Simulation summary

According to r2SCAN, HfPt2Au in Pmmn has a states at the Fermi level per eV per atom of its element (Hf 5d) of 0.54, a states at the Fermi level per eV per atom of its element (Pt 5d) of 0.17 and a states at the Fermi level per eV per atom of its element (Au 5d) of 0.091.
At the r2SCAN level, rhombohedral AlPd6Sr2P in R-3m, No. 166 shows a colour CIELAB (L*) of 75, a colour CIELAB (a*) of 2, a colour CIELAB (b*) of 0.00 and a colour CIELAB (C*) of 2.